ordered Cs₁.₅Li₁.₅Sb (R3̄m, rhombohedral) | DD-r2SCANH | calculated min. direct gap: 2.631 eV
ZrV2S3Se3 (P3m1) | r2SCAN+D3(BJ) | DOS near E_F (about ±0.2 eV): 0.453 states/eV per atom | spin polarization P close to the Fermi level: 77.69 % | largest single-site spin moment (m_max): 1.315 μ_B
GaAl₂N₃ (Immm, orthorhombic), -1.6% uniaxial strain along [010] | r2SCAN | strain energy per atom: 2.409 meV per atom | axial stress under uniaxial loading (tensile positive): -5.566 GPa
TaIrCu2 (I4/mmm) | PET-MAD-S 1.6 (machine-learned potential) | Hill-averaged shear modulus G_H: 74.74 GPa | VRH-averaged elastic modulus E: 200.1 GPa | elastic constant C11: 304.0 GPa | elastic constant C12: 237.9 GPa | elastic constant C13: 154.2 GPa | elastic constant C33: 227.8 GPa
ordered CdSe₀.₆Te₀.₄ (Imm2, orthorhombic), -0.8% biaxial strain in the (010) plane | r2SCAN | lowest Γ-point phonon frequency excluding acoustic modes (imaginary reported as negative): 30.25 cm-1
TaRh₃Zn₂ (P4/mmm, tetragonal) | LDA | calculated VBM–CBM gap: 0.0 eV
CSi₂ (I4₁/amd, tetragonal) | SCAN | V/N: 13 Å^3/atom
WMo₅ (C2/m, monoclinic) | PBEsol (remark: doubtful: the average over energy may be far from the value at the Fermi level itself, and can even change the other way) | DOS near E_F (about ±0.2 eV): 0.592 states/eV per atom
ZnCdAt4 (P2/m) | rev-vdW-DF2 | V/N: 38 Å^3/atom
NaLiAl2Se4 (I-4) | PET-OMAD-S+D3(BJ) (machine-learned potential) (remark: doubtful: it relaxed to a cell whose proportions differ from the given one's by over 8%; without LO-TO splitting) | highest phonon wavenumber at q = 0 (without LO–TO splitting): 388 cm-1
Cu₂TeBr₆ (R3̄, rhombohedral), -2.4% uniaxial strain along [1-100] | HSE06+D3 | lowest Γ-point phonon frequency excluding acoustic modes (imaginary reported as negative): 37.14 cm-1
LuTiSbO₆ (P312, trigonal) | r2SCAN+D3(BJ) (remark: doubtful) | harmonic average of the effective mass of holes over crystal directions: 2.416 mₑ